Simulation summary

formula & space group & case & functional & remark & result \\
\hline
ScBiTi2O6 & R3 & - & r2SCAN+rVV10 & - & D(E) averaged from about 0.2 eV below to about 0.2 eV above E$_F$ 0.281 states/eV per atom; spin polarization near the Fermi level 97.76 %; maximum local spin moment 0.667 Bohr magnetons \\
tetragonal LaScN2 & P4/mmm & on the lattice of LaLuN2 & AM05 & doubtful & D(E) averaged from about 0.2 eV below to about 0.2 eV above E$_F$ 0.105 states/eV per atom \\
D03 LaMg$_3$ & - & - & PBEsol+SOC & - & D(E) averaged from about 0.2 eV below to about 0.2 eV above E$_F$ 0.541 states/eV per atom; average electron speed at the Fermi level 5.212 10⁵ m/s \\
NiCuAl2 & P4/mmm & +2% biaxial strain in the (001) plane & DFT-PBEsol & - & D(E) averaged from about 0.2 eV below to about 0.2 eV above E$_F$ 0.262 states/eV per atom \\